crystal; space group; system; theory; remark; result
TaLi₃Se₄; P4̄3m, #215; -; DFT-HSE06; -; V/N 31.1 Å^3/atom
MoV; P4/nmm, #129; 4:4 superlattice; DFT-PBEsol; -; V/N 14.2 Å^3/atom
Cu₅Ir; R32, #155; -; DFT-r2SCAN; -; electron-phonon resistivity at 300 K 9.1 μΩ·cm
Al₇AgCa₂; P4mm, #99; -; PET-OMAD-S (machine-learned potential); -; K0 60 GPa
AuSrBaSb; F4̄3m, #216; -; DFT-r2SCAN; -; effective mass of electrons 0.18 m_0
WV₅C₃; P3m1, #156; -; DFT-PBEsol; without LO-TO splitting; highest Γ-point phonon frequency 714 1/cm
KLiZnO2; P3m1; -; DFT (LDA); -; effective mass of electrons 0.30 m_0
HOF; P2₁2₁2₁, #19; -; PET-OMat-S+D3(BJ) (machine-learned potential); -; V/N 10.4 Å^3/atom